Calculated properties

gas-phase reaction [AlMe2(NEtMe)]2 → 2 AlMe2(NEtMe); r2SCAN-D4//PBE0-D3(BJ) (remark: not checked against measurements); heat of dissociation at 298 K: 229.1 kJ/mol
gas-phase reaction [B(SMe)3]2 → 2 B(SMe)3; CCSD(T)//PBE0-D3(BJ) (remark: not checked against measurements; the dimer is a loose pair); heat of dissociation at 298 K: 33.1 kJ/mol
gas-phase reaction Al2(N(CH3)2)6 → 2 Al(N(CH3)2)3; ωB97M-V//PBE0-D3(BJ) (remark: not checked against measurements); 298 K dissociation enthalpy: 203.3 kJ/mol
gas-phase reaction [Ca(OEt)2]2 → 2 Ca(OEt)2; PBE0-D3(BJ) (remark: not checked against measurements); heat of dissociation at 298 K: 240.6 kJ/mol; ΔrS(298 K, 1 bar): 217 J/(mol K)
the gas-phase reaction [Li(NMe2)]2 → 2 Li(NMe2); ωB97M(2)//PBE0-D3(BJ) (remark: not checked against measurements); heat of dissociation at 298 K: 230.4 kJ/mol
gas-phase reaction [Y(NH2)3]2 → 2 Y(NH2)3; PBE0-D3(BJ) (remark: not checked against measurements); heat of dissociation at 298 K: 258.0 kJ/mol; ΔrS(298 K, 1 bar): 206 J/(mol K)
gas-phase reaction [GaH2Me]2 → 2 GaH2Me; PBE0-D3(BJ) (remark: not checked against measurements); heat of dissociation at 298 K: 108.3 kJ/mol; ΔrS(298 K, 1 bar): 156 J/(mol K)
the gas-phase reaction [Mg(NEtMe)2]2 → 2 Mg(NEtMe)2; ωB97M-V//PBE0-D3(BJ) (remark: not checked against measurements); heat of dissociation at 298 K: 252.6 kJ/mol; Gibbs free energy of reaction at 298 K and 1 bar: 190 kJ/mol; Gibbs free energy of reaction at 500 K and 1 bar: 146 kJ/mol; Gibbs free energy of reaction at 700 K and 1 bar: 103 kJ/mol
gas-phase reaction Mo3F15 → 3 MoF5; optB88-vdW//PBE0-D3(BJ) (remark: not checked against measurements; a ground state's spin is unsure); 298 K dissociation enthalpy: 219.1 kJ/mol
gas-phase reaction [InMe2F]2 → 2 InMe2F; ωB97M(2)//PBE0-D3(BJ); heat of dissociation at 298 K: 192.8 kJ/mol
gas-phase reaction [Sc(iBu)3]2 → 2 Sc(iBu)3; r2SCAN-D4//PBE0-D3(BJ) (remark: not checked against measurements); heat of dissociation at 298 K: 174.2 kJ/mol
gas-phase reaction [Al(nPr)3]2 → 2 Al(nPr)3; PBE0-D3(BJ); heat of dissociation at 298 K: 90.7 kJ/mol; ΔrS(298 K, 1 bar): 191 J/(mol K)